DFT results

According to optB86b-vdW on r2SCAN geometries, vacancy-assisted Rh migration in TiC in Fm3̄m (substitutional on the C site, paired with a C vacancy, chemical potentials limited by the elemental phases or spontaneous vacancy formation, competing compounds neglected) (remark: the same calculation in r2SCAN missed its lab check; diffusion in real samples may be far faster) has an activation energy of diffusion with equilibrium vacancies (Ti-rich) of 2.10 eV and an activation energy of diffusion with equilibrium vacancies (C-rich) of 2.96 eV.
According to DFT (r2SCAN), vacancy-assisted Cd migration in Ag in Fm3̄m (substituting for Ag, as a complex with a vacant Ag site) (remark: this method missed its lab check on differences between solutes) has an activation energy of diffusion with equilibrium vacancies of 1.40 eV and an activation energy of diffusion at a fixed vacancy concentration of 0.56 eV.
At the DFT (r2SCAN) level, vacancy-assisted Ir migration in RuAl in Pm3̄m (substitutional on the Ru site, paired with a Ru vacancy, chemical potentials limited by the elemental phases or spontaneous vacancy formation, competing compounds neglected) (remark: this method missed its lab check; diffusion in real samples may be far faster) shows an activation energy of diffusion with equilibrium vacancies (Ru-rich) of 4.26 eV and an activation energy of diffusion with equilibrium vacancies (Al-rich) of 2.84 eV.
At the DFT (r2SCAN) level, vacancy-assisted Mo migration in RhAl in Pm3̄m (substitutional on the Al site, paired with an Al vacancy, chemical potentials limited by the elemental phases or spontaneous vacancy formation, competing compounds neglected) (remark: this method missed its lab check; diffusion in real samples may be far faster) shows an activation energy of diffusion with equilibrium vacancies (Rh-rich) of 3.07 eV and an activation energy of diffusion with equilibrium vacancies (Al-rich) of 4.85 eV.
At the RPBE on r2SCAN geometries level, Ni migration by the vacancy mechanism in RuTi in Pm-3m (on Ti's site, paired with a vacancy of Ti, rich limits set by the pure elements or spontaneous vacancies, ignoring other compounds) (remark: the same calculation in r2SCAN missed its lab check; an upper bound; diffusion in real samples may be far faster) shows an activation energy of diffusion with equilibrium vacancies (Ru-rich) of 4.51 eV and an activation energy of diffusion with equilibrium vacancies (Ti-rich) of 5.99 eV.
At the DFT (r2SCAN) level, vacancy-assisted Fe migration in MoSi₂ in I4/mmm (substitutional on the Mo site, paired with a Mo vacancy, chemical potentials limited by the elemental phases or spontaneous vacancy formation, competing compounds neglected) (remark: this method missed its lab check; may not be converged with the cell's size; an upper bound; diffusion in real samples may be far faster) shows an activation energy of diffusion with equilibrium vacancies (Mo-rich) of 10.22 eV and an activation energy of diffusion with equilibrium vacancies (Si-rich) of 8.81 eV.
At the optB86b-vdW on r2SCAN geometries level, vacancy-assisted Ga migration in Ti₂N in P4₂/mnm (substitutional on the Ti site, paired with a Ti vacancy, chemical potentials limited by the elemental phases or spontaneous vacancy formation, competing compounds neglected) (remark: the same calculation in r2SCAN missed its lab check; diffusion in real samples may be far faster) shows an activation energy of diffusion with equilibrium vacancies (Ti-rich) of 5.74 eV and an activation energy of diffusion with equilibrium vacancies (N-rich) of 3.56 eV.
According to optB86b-vdW on r2SCAN geometries, vacancy-assisted Mg migration in Ti₃SiC₂ in P6₃/mmc (substituting for Si, as a complex with a vacant Si site) (remark: the same calculation in r2SCAN missed its lab check; diffusion in real samples may be far faster) has an activation energy of diffusion with equilibrium vacancies (against bulk Si) of 3.43 eV.
At the PBEsol on r2SCAN geometries level, vacancy-assisted Ir migration in TaSi₂ in P6₂22 (substitutional on the Si site, paired with a Si vacancy, chemical potentials limited by the elemental phases or spontaneous vacancy formation, competing compounds neglected) (remark: the same calculation in r2SCAN missed its lab check; diffusion in real samples may be far faster) shows an activation energy of diffusion with equilibrium vacancies (Ta-rich) of 2.11 eV and an activation energy of diffusion with equilibrium vacancies (Si-rich) of 2.98 eV.
At the optB86b-vdW on r2SCAN geometries level, vacancy-assisted Sc migration in Ni₂Al₃ in P3̄m1 (starting pair Sc_Ni–V_Ni, lowest pair with Sc at Al's site, elemental or spontaneous-vacancy rich limits, no competing compounds) (remark: the same calculation in r2SCAN missed its lab check; may not be converged with the cell's size; an upper bound; diffusion in real samples may be far faster) shows an activation energy of diffusion with equilibrium vacancies (Ni-rich) of 2.81 eV and an activation energy of diffusion with equilibrium vacancies (Al-rich) of 1.26 eV.
According to RPBE on r2SCAN geometries, vacancy-assisted Zn migration in VN in P6̄m2 (substitutional on the N site, paired with a N vacancy, chemical potentials limited by the elemental phases or spontaneous vacancy formation, competing compounds neglected) (remark: the same calculation in r2SCAN missed its lab check; an upper bound; a structure wasn't relaxed in its final electronic state; diffusion in real samples may be far faster) has an activation energy of diffusion with equilibrium vacancies (V-rich) of 3.29 eV and an activation energy of diffusion with equilibrium vacancies (N-rich) of 5.23 eV.
At the RPBE on r2SCAN geometries level, Os migration by the vacancy mechanism in WC in P-6m2 (on C's site, paired with a vacancy of C, rich limits set by the pure elements or spontaneous vacancies, ignoring other compounds) (remark: the same calculation in r2SCAN missed its lab check; an upper bound; diffusion in real samples may be far faster) shows an activation energy of diffusion with equilibrium vacancies (W-rich) of 4.24 eV and an activation energy of diffusion with equilibrium vacancies (C-rich) of 4.65 eV.